Compound & Space group & Case & Method & Result \\
\hline
scheelite-type BaWO4 & I41/a, No. 88 & Bi on the W site, 1 in 4 & DFT (PBEsol) & energy of substitution 8.78 eV \\
NiTaO4 & I41md, No. 109 & (110) facet, 4.6 Å film & HSE06 hybrid DFT & electron affinity 6.15 eV \\